Calculated properties

Task: estimate the DFT-r2SCAN result for one impact of a neutral 25 eV Ar atom on trimethylsilylated α-cristobalite SiO$_{2}$(101) (2.4 OSiMe3/nm², 2.4 OH/nm²) (0° incidence, aim 0.1 Å from the highest Si atom, line of flight 0.87 Å from H at +2.2 Å and 1.28 Å from C at +1.2 Å relative to the top, T$_{slab}$ = 0 K) (remark: not checked against measurements; a longer run might end differently; one trajectory, not a mean).
Answer: permanent energy change of the relaxed substrate and any sputtered or scattered species at rest, referenced to the unbombarded substrate and free projectile 4.12 eV

Q: What does RPBE on r2SCAN geometries give for one impact of a neutral 25 eV Kr atom on initially bare Si(100), with buckled dimers (p(2×2)), after adding 13.5 F per nm² (incident along the normal, on a line that passes 0.72 Å from F 1.0 Å above the top and 1.81 Å from Si 0.2 Å below the top, slab at 0 K) (remark: not checked against measurements; a longer run might end differently; one trajectory, not a mean)?
A: The permanent energy change of the relaxed substrate and any sputtered or scattered species at rest, referenced to the unbombarded substrate and free projectile is 1.58 eV.

Task: estimate the RPBE on r2SCAN geometries result for one impact of a neutral 25 eV Ar atom on fluorinated monoclinic HfO2(-111), with 18.3 F per nm² (incident at 75° from the normal, on a line that passes 0.66 Å from F 1.8 Å above the top and 1.29 Å from F 1.0 Å above the top, slab at 0 K) (remark: not checked against measurements; one trajectory, not a mean; too near zero to tell its sign).
Answer: permanent energy change of the relaxed substrate and any sputtered or scattered species at rest, referenced to the unbombarded substrate and free projectile -0.14 eV

Q: What does RPBE on r2SCAN geometries give for one impact of a neutral 5 eV Cl atom on rearranged form of bare β-Si3N4(0001) (incident along the normal, aimed at a point 0.1 Å from the highest Si atom, on a line that passes 0.10 Å from Si 0.6 Å below the top and 1.66 Å from N at the top, slab at 0 K) (remark: not checked against measurements; one trajectory, not a mean)?
A: The ΔE$_{lasting}$ = E(relaxed slab with Cl) + E(whatever left it, at rest) − E(untouched slab) − E(free Cl) is -1.12 eV.